Calculated properties

r²SCAN run on Mo3O7F2 [Amm2, No. 38], wavelength: 555, thickness: 200 finished: a* (CIE 1976 L*a*b*) = 34, color coordinate b* = 3, C* (CIE L*C*h) = 34, flat-surface solar absorptance = 52 %, luminous transmittance in daylight (200 nm film) = 11 %, energy width of the hyperbolic regime = 0.00 eV
GGA-PBEsol run on Ba3Bi4O12 [Im-3m, No. 229], wavelength: 633, thickness: 10 finished: a* (CIE 1976 L*a*b*) = -1, color coordinate b* = -8, C* (CIE L*C*h) = 8, flat-surface solar absorptance = 67 %, luminous transmittance in daylight (10 nm film) = 79 %, energy width of the hyperbolic regime = 0.00 eV
r²SCAN run on Cs6GaO3 [Immm], wavelength: 555, thickness: 200 finished: a* (CIE 1976 L*a*b*) = 11, color coordinate b* = 7, C* (CIE L*C*h) = 13, flat-surface solar absorptance = 67 %, luminous transmittance in daylight (200 nm film) = 33 %, energy width of the hyperbolic regime = 0.00 eV
r²SCAN run on Bi5Ga4O11 [Pmc2_1, No. 26], wavelength: 555, thickness: 200 finished: a* (CIE 1976 L*a*b*) = 5, color coordinate b* = -7, C* (CIE L*C*h) = 9, flat-surface solar absorptance = 72 %, luminous transmittance in daylight (200 nm film) = 5 %, energy width of the hyperbolic regime = 0.32 eV
GGA-PBEsol run on CsBa5Ta4Nb2O18 [Pmmm, No. 47], wavelength: 633, thickness: 10 finished: a* (CIE 1976 L*a*b*) = 51, color coordinate b* = 0.0, C* (CIE L*C*h) = 51, flat-surface solar absorptance = 44 %, luminous transmittance in daylight (10 nm film) = 95 %, energy width of the hyperbolic regime = 0.00 eV
r²SCAN run on Sr2Te5Cl2 [Cmcm, No. 63], wavelength: 633, thickness: 10 finished: a* (CIE 1976 L*a*b*) = -2, color coordinate b* = 4, C* (CIE L*C*h) = 4, flat-surface solar absorptance = 33 %, luminous transmittance in daylight (10 nm film) = 78 %, energy width of the hyperbolic regime = 3.45 eV
r²SCAN run on Cs2K5GaAs2 [C2/m, No. 12], wavelength: 555, thickness: 200 finished: a* (CIE 1976 L*a*b*) = 3, color coordinate b* = -17, C* (CIE L*C*h) = 17, flat-surface solar absorptance = 62 %, luminous transmittance in daylight (200 nm film) = 11 %, energy width of the hyperbolic regime = 0.25 eV
r²SCAN run on Na5Ba2Te2 [P4/nmm, No. 129], wavelength: 800, thickness: 10 finished: a* (CIE 1976 L*a*b*) = 51, color coordinate b* = 36, C* (CIE L*C*h) = 63, flat-surface solar absorptance = 40 %, luminous transmittance in daylight (10 nm film) = 92 %, energy width of the hyperbolic regime = 0.17 eV
r²SCAN run on RbNb3Se3 [P2_1/m, No. 11], wavelength: 633, thickness: 10 finished: a* (CIE 1976 L*a*b*) = -7, color coordinate b* = -2, C* (CIE L*C*h) = 7, flat-surface solar absorptance = 64 %, luminous transmittance in daylight (10 nm film) = 43 %, energy width of the hyperbolic regime = 0.31 eV
r²SCAN run on BaInNb2O6 [Fm-3m, No. 225], wavelength: 633, thickness: 10 finished: a* (CIE 1976 L*a*b*) = -17, color coordinate b* = 3, C* (CIE L*C*h) = 17, flat-surface solar absorptance = 65 %, luminous transmittance in daylight (10 nm film) = 83 %, energy width of the hyperbolic regime = 0.00 eV
r²SCAN run on Cs2Cu5NiSe6 [P-4m2], wavelength: 555, thickness: 200 finished: a* (CIE 1976 L*a*b*) = 28, color coordinate b* = 5, C* (CIE L*C*h) = 29, flat-surface solar absorptance = 62 %, luminous transmittance in daylight (200 nm film) = 6 %, energy width of the hyperbolic regime = 0.00 eV
r²SCAN run on MgZr6Al3C8 [Pm, No. 6], wavelength: 633, thickness: 10 finished: a* (CIE 1976 L*a*b*) = 11, color coordinate b* = 0.0, C* (CIE L*C*h) = 11, flat-surface solar absorptance = 56 %, luminous transmittance in daylight (10 nm film) = 49 %, energy width of the hyperbolic regime = 0.73 eV